First-principles data

β-gallium sesquioxide [C2/m], W<sub>Ga</sub> defect, charge +2, spin 1/2, on the Ga site with 6 O at a mean 2.00 Å, about Cs symmetry, nucleus: O with 2 Ga at 1.89 to 2.04 Å and 1 W at 1.93 Å, 1.93 Å from the atom with the most spin, mean of 2 alike by PBEsol on HSE06 geometries => isotropic ¹⁷O hyperfine coupling a 3.98 MHz, axial ¹⁷O hyperfine coupling b (A∥ = a + 2b) -6.42 MHz, net spin on the atom (in its Voronoi cell) 0.052 electrons
Al(N(CH<sub>3</sub>)<sub>2</sub>)3 adsorbed on Al/Sc-terminated Al<sub>3</sub>Sc(111) by RPBE//rev-vdW-DF2 (remark: the same calculation in rev-vdW-DF2 missed its lab check) => adsorption energy (negative if bound) -0.32 eV, formation energy (against Al(s), CH4(g), NH3(g) and H2(g)) 6.14 eV
amorphous 2:1:1 indium-gallium-zinc oxide, In atom (bonded to 5 O; 3.97 Å from the defect) at an O vacancy (charge 0; the missing O was bonded to 1 In, 1 Ga and 1 Zn; nearest metals Ga at 1.5 Å, In at 1.7 Å, Zn at 2.0 Å, Ga at 3.1 Å and Zn at 3.5 Å) by HSE06 on r2SCAN geometries (remark: such values missed their lab check, which had only other elements; a learned potential made the glass) => quadrupole coupling C_Q of ¹¹⁵In 192 MHz
Cu⁺ + NH<sub>3</sub> dissociation channel of gaseous Cu(NH<sub>3</sub>)⁺ by ωB97M-V//ωB97X-D3(BJ) (remark: not checked against measurements) => dissociation energy at 0 K 2.53 eV
H<sub>2</sub>F<sub>3</sub>⁻-induced Si–H bond rupture in Si(SiH<sub>3</sub>)<sub>3</sub>-H (a molecular model of silicon) in aqueous media, with 3 extra explicit water molecules and 1 M etchant, via an associative route by ωB97M-V/SMD//B3LYP-D4 (remark: this method missed its lab check) => Gibbs energy barrier at 25 °C (largest rise from the reactants or any minimum reached first) 87.3 kJ/mol, log10 of the Eyring rate per bond in s⁻¹ (25 °C, 1 mol/L of etchant) -2.5, log10 of the second-order Eyring rate constant per bond in L mol⁻¹ s⁻¹ (25 °C, dilute limit) -2.5
amorphous In-Ga-Zn oxide (In:Ga:Zn = 1:1:2), H atom (neighbours Zn at 1.67 Å (which has 3 O), In at 1.88 Å (4 O); nearest O at 2.71 and 2.73 Å) at interstitial H (charge -1; as H on metal; nearest metals Zn at 1.7 Å, In at 1.9 Å, Zn at 2.7 Å, Ga at 2.9 Å and Zn at 3.4 Å) by LAK on r2SCAN geometries (remark: such values missed their lab check, which had only other elements; a learned potential made the glass; usually not the lowest form at this charge; includes a lasting rearrangement of the glass) => quadrupole coupling C_Q of ²H 0.063 MHz, field-gradient asymmetry η 0.25
Cu<sub>2</sub>LaMg [P6<sub>3</sub>/mmc], r2SCAN-relaxed structure by PBEsol => product ρλ of resistivity and mean free path (constant mean free path, along a) 10.3 ×10⁻¹⁶ Ω m², product ρλ of resistivity and mean free path (constant mean free path, along c) 23.3 ×10⁻¹⁶ Ω m², product ρλ of resistivity and mean free path (constant mean free path, from the conductivity's mean over directions) 12.7 ×10⁻¹⁶ Ω m²
the reaction SiH4* → SiH3* + H* on Si-terminated C54-TiSi2(111) precovered with 8.8 Si per nm², 1.36 nm² cell by harmonic transition-state theory on RPBE//rev-vdW-DF2 (remark: the reactant is unbound in this method, so this means little) => log10 of the forward rate constant in s⁻¹ (200 °C) 1.7, log10 of the forward rate constant in s⁻¹ (300 °C) 3.4, log10 of the forward rate constant in s⁻¹ (400 °C) 4.6
wurtzite AlN with 41.7% Sc on the cation sublattice, (0001) film, in-plane biaxial strain 0%, a single quasi-random Al<sub>28</sub>Sc<sub>20</sub>N<sub>48</sub> configuration by r2SCAN+rVV10 (remark: not checked against measurements) => static permittivity perpendicular to c (at fixed strain) 9.77, static permittivity along c (at fixed strain) 14.07
the gas-phase dissociative electron attachment e⁻ + ZnMe(hfac) → ZnMe⁻ + hfac, hfac: hexafluoroacetylacetonato by r2SCAN-D4//ωB97X-D3(BJ) (remark: not checked against measurements) => thermochemical threshold energy at 0 K 3.67 eV
single Al adatom on clean NiAl(110) by r2SCAN+rVV10 (remark: this method missed its lab check on barriers) => hopping diffusion barrier in the easiest direction 0.385 eV, hopping diffusion barrier in the second easiest direction 0.626 eV
vacuum-separated ZrO<sub>2</sub> (100) slab containing 6 cation planes and constructed from the non-centrosymmetric orthorhombic structure (space group Pca2_1), polar axis along c, each face with 1 × (2 N substituted for 3 O) per 26 Å² surface cell by one-shot HSE06 on r2SCAN+rVV10 orbitals and geometries (remark: this method missed its lab check; the k-mesh can miss a band edge) => ionisation energy (from the bulk band edge, face with the higher vacuum level) 8.31 eV, ionisation energy (from the bulk band edge, face with the lower vacuum level) 8.27 eV
Ge(SiH<sub>3</sub>)(OH)<sub>2</sub>-SiH<sub>3</sub> + HO<sub>2</sub>⁻ reaction in aqueous solution (Ge–Si bond oxidation, SiGe cluster model), 3 extra explicit H2O, [etchant] = 1 M, multistep oxidation pathway by DLPNO-CCSD(T)/CBS//B3LYP-D4 plus ωB97M-V/SMD solvation (remark: this method missed its lab check) => Gibbs energy of the reactant complex relative to the separated reactants (25 °C) 26.3 kJ/mol, Gibbs energy of the first intermediate relative to the separated reactants (adduct, 25 °C) 15.2 kJ/mol, Gibbs energy of the second transition state relative to the separated reactants (Si-O forms and Ge-O breaks, 25 °C) 26.6 kJ/mol, Gibbs energy of the second intermediate relative to the separated reactants (with the bond whole, 25 °C) 10.1 kJ/mol, Gibbs energy of the third transition state relative to the separated reactants (Ge-Si breaks, 25 °C) 14.3 kJ/mol, Gibbs energy of the third intermediate relative to the separated reactants (with the bond broken and nothing in its place, 25 °C) -12.5 kJ/mol
Ca-doped m-Hf<sub>0.5</sub>Zr<sub>0.5</sub>O<sub>2</sub> (P21/c), 6.25 cat% Ca, with 3.12% compensating O vacancies, epitaxially strained to the (001) plane of the polar phase at 0% biaxial strain, in its own lowest-energy orientation, single Hf<sub>15</sub>Zr<sub>15</sub>Ca<sub>2</sub>O<sub>62</sub> SQS by r2SCAN+rVV10 => monoclinic angle 98.6 degrees, volume per cation site 34.68 Å³, mean in-plane stress (positive if tensile) -1.2 GPa
CoSi2 [Fm-3m], fluorite-type structure, under a constant hydrostatic pressure of 4 GPa, in tension along [111], other stresses relaxed, stress and strain counted from the hydrostatic state by r²SCAN (remark: the structure may change to another form before the highest stress; past the first instability in r2SCAN) => true tensile stress (at 25% tensile strain) 37.1 GPa, true tensile stress (at 27.5% tensile strain) 39.1 GPa, true tensile stress (at 30% tensile strain) 40.5 GPa, true tensile stress (at 32.5% tensile strain) 41.2 GPa, true tensile stress (at 35% tensile strain) 40.5 GPa, true tensile stress (at 37.5% tensile strain) 38.0 GPa
polar orthorhombic (Pca21) HfO<sub>2</sub> with 75% Zr on the cation sites, the dopants filling adjacent cation planes in turn, normal to the a axis, zero external stress, Zr<sub>24</sub>Hf<sub>8</sub>O<sub>64</sub> periodic cell, one domain, index 1 for the long axis and 3 for the polar axis, pointing along P relative to fluorite by r2SCAN+rVV10 (remark: not checked against measurements) => piezoelectric constant e33 -1.60 C/m², piezoelectric constant e31 -1.64 C/m², piezoelectric constant e32 -1.79 C/m², piezoelectric constant e15 -0.25 C/m², piezoelectric constant e24 0.70 C/m²
the gas-phase reaction WF6 + Si(OH)2(OSiH3)2 → W(OSi(OH)(OSiH3)2)F5 + HF, second reactant: a molecular model of a geminal silanol; surface modeled: silica by transition-state theory with Eckart tunneling on r2SCAN-D4//ωB97X-D3(BJ) (remark: not checked against measurements) => log10 of the rate constant in cm³ molecule⁻¹ s⁻¹ (100 °C, high-pressure limit) -22.3, log10 of the rate constant in cm³ molecule⁻¹ s⁻¹ (200 °C, high-pressure limit) -21.0, log10 of the rate constant in cm³ molecule⁻¹ s⁻¹ (300 °C, high-pressure limit) -20.1, log10 of the rate constant in cm³ molecule⁻¹ s⁻¹ (400 °C, high-pressure limit) -19.5
bare, unpassivated amorphous InGaZnO<sub>4</sub>, surface Zn atom (bonded to 3 O, and to F of the adsorbate; 1.7 Å below the adsorbate-free surface's top heavy atom) beside reacted CF2 (split into CF (on Ga and O) and F (on Ga and Zn)), surface coverage 0.86 nm⁻² by HSE06 ΔSCF on r2SCAN+rVV10 geometries (remark: its lab check passed, but had no case like this; one small patch, and a learned potential made the glass; other products may be lower) => core-level Zn 2p3/2 binding-energy shift (relative to the substrate's own line) 0.47 eV
gold [Fm-3m], under (110)[1-10] shear, all other stress components relaxed by PBEsol (remark: so low a stress is rough, and there may be a later peak) => true shear stress (at 15.8% shear strain) 0.92 GPa, true shear stress (at 17.5% shear strain) 0.88 GPa, true shear stress (at 21% shear strain) 0.76 GPa
otherwise hydrogen-terminated Si(110) surface, band of the bend of H bonded to two Si (one mode per cell) at the reacting site after the step SiH3* → SiH* + H2(g) (at two bonded surface atoms (Ge-SiH3 and Ge-H)), slab model with a cell area of 1.3 nm² by rev-vdW-DF2 (remark: not checked against measurements; the product may have lower forms) => infrared intensity (per cell, field normal to the surface) 1.7 km/mol
molybdenum [Im-3m], S<sub>i</sub> defect by r²SCAN => relaxation volume (216-site supercell) 19.6 Å³, distance from the defect atom to the nearest Mo atom 2.14 Å, Bader charge of the S defect atom -1.26 e
AuCuSn [I4/mmm], r2SCAN-relaxed structure by r2SCAN + SOC + Boltzmann transport with a constant mean free path (remark: not checked against measurements) => transverse orbital magnetoresistance Δρ/ρ (averaged over three axes, with field times mean free path at 100 T nm) 1.6 %, transverse orbital magnetoresistance Δρ/ρ (averaged over three axes, with field times mean free path at 1000 T nm) 38 %, longitudinal orbital magnetoresistance Δρ/ρ (averaged over three axes, with field times mean free path at 100 T nm) 0.52 %, longitudinal orbital magnetoresistance Δρ/ρ (averaged over three axes, with field times mean free path at 1000 T nm) 11 %
amorphous phase of ZrSiO<sub>4</sub>, reaction Si-O + H2O → Si-OH + H-O of one molecule with one Si-O bond, for one 1.58 Å bond taken as typical, with O (linking 1 Si and 1 Zr at 140°) displaced from the attacked Si (4-fold coordinated by O) by PBE0-D3(BJ) on r2SCAN+rVV10 geometries (remark: not checked against measurements; a learned potential made the glass; other bonds change too; the search is unsure in glasses with a metal) => energy of the molecule beside the bond before it reacts (relative to the free gas and the empty glass) -1.03 eV
bare Cu(111) surface, C atom (bonded to 3 H and N; one of 2 alike) of intact adsorbed Me2NNH2, surface coverage 1.14 nm⁻² by RPBE ΔSCF on r2SCAN+rVV10 geometries (remark: not checked against measurements; the hole is probably overscreened in this small cell) => core-level C 1s binding-energy shift (relative to C bonded to 3 H and N in gaseous Me2NNH2, after adding the adsorbate-free surface's work function) -0.46 eV